First-principles data

Calculations on a Zn atom (with a share of the trapped electrons; neighbours O at 1.90 and 1.94 Å; nearest metal In at 2.61 Å; 2.83 Å from the defect) at an O vacancy holding one H (charge -1; as H on metal; the missing O was bonded to 1 Ga and 2 Zn; nearest metals Ga at 1.6 Å, Zn at 2.4 Å, Zn at 2.8 Å, Zn at 3.3 Å and Ga at 3.3 Å) in reduced-density amorphous InGaZnO$_{4}$ (ρ = 5.53 g cm⁻³) with HSE06 ΔSCF on r²SCAN geometries (remark: not checked against measurements; a learned potential made the glass; metals trap two of the electrons, and in HSE06 such forms are almost never as stable as charge +1; without the cell's charged background, about 0.2 eV higher per unit of positive charge) yield a XPS chemical shift ΔE$_{b}$ of the Zn 2p level relative to its mean in the defect-free film of 0.44 eV.